Calculated properties

orthorhombic GaInPAs (space group #25), at 2 GPa by WC -> calculated band-gap energy 0.33 eV
tetragonal TaRu₅Si₄ (space group #123) by LDA -> calculated band-gap energy 0.00 eV
monoclinic Zr₈MnNi (space group #12), +0.75% uniaxial strain along [010] by r2SCAN -> calculated band-gap energy 0.00 eV
GaBN2 (space group P3m1), +2% biaxial strain in the (0001) plane by DSH -> calculated band-gap energy 5.20 eV
orthorhombic Cd₃Zn₂Se₄Te (space group #44) by GW (G0W0 from HSE06) -> calculated band-gap energy 1.63 eV
cubic GaGeBi₂ (space group #225) by HSE12s+SOC -> calculated band-gap energy 0.00 eV
HfZr3P4 (space group P-3m1), +1.12% shear strain between [11-20] and [1-100] by r2SCAN -> calculated band-gap energy 0.00 eV
monoclinic Au₂Nb₂SeS₅ (space group #8) by r2SCAN -> calculated band-gap energy 0.00 eV
trigonal Co₃Fe₂Pt (space group #156) by optB88-vdW -> calculated band-gap energy 0.00 eV
Sn2CdS3 (space group I4/mmm) by HSE06 -> calculated band-gap energy 0.00 eV
stannite Cu₂ZnSiTe₄ by GW (G0W0 from r2SCAN) -> calculated band-gap energy 0.96 eV [lab value: band gap 1.47 eV (stannite, 300 K, direct)]
NaMnSi2O6 (space group C2/c), spins alternating (001) planes by PBEsol -> calculated band-gap energy 0.71 eV
rhombohedral Ti₃Nb₂V₂N₇ (space group #160), at 10 GPa by r2SCAN -> calculated band-gap energy 0.00 eV
trigonal V₄Ga₂GeC (space group #164) by r2SCAN -> calculated band-gap energy 0.00 eV
monoclinic C₁₀H₁₀I₄N₂Pt (space group #12) by LDA -> calculated band-gap energy 0.36 eV
Hf2TiVO8 (space group C2/m) by HSE06 -> calculated band-gap energy 2.82 eV
monoclinic SnReTe₄ (space group #10) by r2SCAN -> calculated band-gap energy 0.00 eV
monoclinic C₄Cl₆ (space group #12) by r2SCAN+rVV10 -> calculated band-gap energy 4.46 eV
rhombohedral Na₅H₄F (space group #166), +1% biaxial strain in the (0001) plane by HSE06 -> calculated band-gap energy 4.76 eV
tetragonal LuNiSi (space group #109), on the lattice of CeNiSi by r2SCAN -> calculated band-gap energy 0.00 eV
monoclinic Ba₃Ag₂P₄ (space group #12) by r2SCAN -> calculated band-gap energy 0.00 eV
cubic Ba₂TlSbO₆ (space group #225), -4.5% biaxial strain in the (001) plane by PBEsol+D3(BJ) -> calculated band-gap energy 0.38 eV
HfPd7 (space group Fm-3m), at 3 GPa by OFR2 -> calculated band-gap energy 0.00 eV
C6H3Cl2NO2 (space group P21/m), at 4 GPa by DSH -> calculated band-gap energy 4.06 eV